{"compound": "TiAsSe", "space_group": "C2/m", "method": "DFT (r2SCAN)", "volume [Å³ per atom]": 18.0}